Calculated properties

DFT-LDA gives a neutral Sr-on-Ba antisite in BaSrCoWO6 [F-43m] (40-atom cell) (remark: not the ground state) a density of states N(E) averaged over approximately E_F ± 0.4 eV of 0.343 states/eV per atom, a spin polarization ratio near the Fermi energy of -90.95 %, a net spin magnetisation per cell of 12 μ_B and a largest on-site spin moment of 2.531 μ_B.
mBEEF gives Ta₄Cu₃ [P6/mmm] a density of states N(E) averaged over approximately E_F ± 0.4 eV of 0.797 states/eV per atom.